Calculated properties

crystal	space group	system	functional	remark	result
α-Al2O3	R-3c	Mg on Al's site next to Zr on Al's site, charge +1, spin 1/2, about C1 symmetry, nucleus: O with 3 Al at 1.84 to 2.02 Å and 1 Mg at 2.37 Å, with the most spin	HSE06 hybrid DFT	-	¹⁷O A-tensor eigenvalue of smallest magnitude 46.1 MHz; ¹⁷O principal hyperfine coupling constant (middle by magnitude) 46.4 MHz; ¹⁷O principal hyperfine coupling constant (largest in magnitude) -243 MHz; A_iso^core(¹⁷O) 81.2 MHz
ordered Hf0.5Zr0.5O2	Pc, No. 7	pair made of a Sc atom occupying a Hf lattice site and a W atom occupying a Hf lattice site, polar orthorhombic phase, Hf and Zr in alternate (001) planes, charge 0, spin 1/2, about C1 symmetry, nucleus: Zr with 7 O at 2.03 to 2.25 Å, 3.47 Å from the atom with the most spin	DD-PBE0 on HSE06 geometries	hardly checked against measurements for such a metal; the isotropic part lacks core polarization	⁹¹Zr anisotropic hyperfine coupling constant b (A∥ = a + 2b) -0.46 MHz
the reaction Ir(C2H4)2(Cp)* → Ir(cyclo[CCHCHCHCH])(C2H4)2* + H* on Ir(211) precovered with 7.7 CO per nm²	-	1.82 nm² cell	r²SCAN+rVV10//rev-vdW-DF2	the same calculation in rev-vdW-DF2 missed its lab check on clean surfaces' barriers; the barrier may be far too high, as the top wasn't joined to the reactant; no saddle, as the path falls straight to the products	forward barrier on the proposed reaction coordinate, measured from the adsorbed reactant 1.17 eV
reaction Ru(acac)2(CO)* → Ru(acac)(CO)* + acac* on Al/Ru-terminated RuAl(110)	-	acac: acetylacetonate	harmonic transition-state theory on optB88-vdW//rev-vdW-DF2	the same calculation in rev-vdW-DF2 missed its lab check on barriers	log10 k_fwd (s⁻¹) at 200 °C 10.4; log10 k_fwd (s⁻¹) at 300 °C 10.8; log10 k_fwd (s⁻¹) at 400 °C 11.2; log10(k_rev/s⁻¹) at 300 °C, per site at unit coverages 7.7
the gas-phase abstraction HfF4 + GeH3 → HfF3 + GeH3F	-	-	CCSD(T)//ωB97X-D3(BJ)	the same calculation in ωB97M-V missed its lab check on transition metals' reaction enthalpies; strong spin-orbit coupling is left out	enthalpy of reaction at 298 K 135.3 kJ mol⁻¹
a free-standing (001) film of 6 cation layers cut from polar orthorhombic (Pca21) ZrO2	-	polar axis c, 1×2 cell, with 2 × (OH⁻ added on the positive face and H⁺ added on the negative face), doped with 2 Nd for Zr and 1 O vacancy per 53 Å² cell, dopants in the outermost cation layer at the polarization's negative face	r²SCAN+rVV10	not checked against measurements; sensitive to the arrangement of H; the k-mesh can miss a band edge; 4f levels left out	ionization energy (IE) of the surface toward which the polarization points 6.70 eV; VBM depth below the vacuum level of the negative polar face 5.96 eV; electron affinity (positive polarization face) 2.65 eV; E_vac − E_CBM at the negative polar face 1.91 eV; theoretical band-gap energy (counting any surface states) 4.04 eV
the reaction HCOOH* + Cl* → HCOO* + HCl* on Rh(211) precovered with 5.6 Cl per nm²	-	1.07 nm² cell	r²SCAN+rVV10//rev-vdW-DF2	the same calculation in rev-vdW-DF2 missed its lab check on clean surfaces' barriers; the saddle has no imaginary mode on a rigid slab; the slab's lower magnetic state isn't used	barrier height from the separately adsorbed reactants 0.59 eV; E_a of the reverse step, with the products adsorbed apart as the reference 0.26 eV; transition-state destabilization relative to the clean surface, both energies referenced to the gas (positive = less stable) 1.04 eV
the reaction RuCl2(CO)3* → RuCl(CO)3* + Cl* on Ru(0001) precovered with 3.9 C2H5 per nm²	-	1.02 nm² cell	harmonic transition-state theory on RPBE//rev-vdW-DF2	the saddle has no imaginary mode on a rigid slab; the layer rearranges into a higher form than its reference, and a lower one may exist; may be too fast, as any rise to the separated fragments isn't counted	log10 k_fwd (s⁻¹) at 200 °C 8.2; log10 k_fwd (s⁻¹) at 300 °C 8.9; log10 k_fwd (s⁻¹) at 400 °C 9.4; log₁₀ of the reaction probability per gas-surface collision at 300 °C, without blocking by the layer 0.0
monoclinic Ga2O3	-	pair made of a Li atom occupying a Ga lattice site and a S atom occupying an O lattice site, charge +1, spin 1/2, on the Ga site with 4 O at a mean 1.84 Å and the O site with 3 Ga at a mean 1.91 Å, about C1 symmetry, nucleus: S with 1 O at 1.59 Å, 1 Ga at 2.38 Å and 1 Li at 2.47 Å, part of the defect and with the most spin	r²SCAN on HSE06 geometries	this charge is never the stable one	quadrupole coupling constant (QCC) eQV_zz/h for sulfur-33 44.5 MHz; net unpaired spin inside the atomic Voronoi polyhedron 0.627 electrons
AlN	-	pair made of a Ca atom occupying an Al lattice site and a Mg atom occupying an Al lattice site, charge +1, spin 3/2, about Cs symmetry, nucleus: Al with 4 N at 1.86 to 1.89 Å, 1.86 Å from the atom with the most spin, mean of 2 alike	r²SCAN on HSE06 geometries	a state with opposed spins is lower; the ground state is unsure	quadrupole coupling constant C_Q(²⁷Al) -3.34 MHz; net unpaired spin inside the atomic Voronoi polyhedron -0.004 electrons
orthorhombic TiSi2	Cmcm, No. 63	vacancy-assisted Pd migration, on the Ti site, paired with a V_Ti, axes a < c < b	r2SCAN meta-GGA	-	q_Bader(Pd) at the transition state -1.02 e; Pd magnetic moment at the saddle point 0 μB; defect relaxation volume in the saddle-point configuration 8.1 Å^3; nearest palladium-silicon distance at the transition state 2.32 Å; nearest palladium-titanium distance at the transition state 2.95 Å
orthorhombic MoN	Pnma, No. 62	diffusion of interstitial Br, in its equilibrium configuration Br kicks out a host N atom and occupies its site	PBEsol on rescaled r²SCAN geometries	not checked against measurements; the small cell strains the interstitial, raising its energy; the small cell strains the saddle, raising its energy; the barrier along one axis is at rougher settings; one hop wasn't confirmed by a DFT saddle, so a barrier may be higher; a lower path may have been missed	diffusion barrier along [010] without ZPE correction 4.98 eV; diffusion barrier along [010] with r2SCAN zero-point correction 4.96 eV
GaAs	-	pair made of a Ga antisite on the As site and a Ga antisite on the As site, charge +1, spin 1/2, about Cs symmetry, nucleus: As with 4 Ga at 2.44 to 2.47 Å, 4.18 Å from the atom with the most spin, mean of 2 alike	DD-PBE0 on HSE06 geometries	the ground state is unsure	⁷⁵As nuclear quadrupole coupling constant 15.4 MHz; net unpaired spin inside the atomic Voronoi polyhedron 0.048 electrons
the reaction Ni(CH2CHCH2)2* → Ni(CH2CHCH2)* + CH2CHCH2* on Al-terminated Ni2Al3(10-11)	-	-	harmonic transition-state theory on RPBE//rev-vdW-DF2	-	log10 k_fwd (s⁻¹) at 200 °C 10.6; log10 k_fwd (s⁻¹) at 300 °C 11.0; log10 k_fwd (s⁻¹) at 400 °C 11.2; log10(k_rev/s⁻¹) at 300 °C, per site at unit coverages 3.0; reactive sticking coefficient at 300 °C (log10) 0.0
F on N's site in a stack of amorphous HfO2 between TiN(001) electrodes	-	in the electrode's outer plane at interface 1, at a site bonded to 5 Ti, 8.6×10¹³ per cm²	LAK	one site in one model; not checked against measurements	E^f at E_F of the metal electrode, vs. F2 and N2 molecules -1.88 eV
intermediate formed during Al–N scission of the AlN model cluster AlF2(H2O)-NHAl(OH)2(H2O) by aqueous H3PO4	-	3 further explicit waters, etchant at 1 mol/L, a path on which the metal first binds the new group; at this point: with the bond whole and a new group other than water on the metal	B3LYP-D4/C-PCM	-	internuclear distance of the scissile Al–N bond to the leaving group 2.005 Å